glassy Nb2O5, reaction Nb-O + HBr → Nb-Br + H-O of one molecule with one Nb-O bond, product structure from scission of a representative 2.01 Å bond in a 141° Nb–O–Nb bridge, target Nb originally bound to 5 O, departing O to 2 Nb
functional: r2SCAN+rVV10
remark: a learned potential made the glass; other bonds change too; the molecule splits at another bond first; the attacked bond doesn't fully break
net Bader charge of the niobium atom under attack: 2.78 e
partial charge (Bader) on the leaving O: -1.24 e
Bader charge q of the Br from the incoming molecule: -0.55 e
Bader charge of the transferred hydrogen: 0.65 e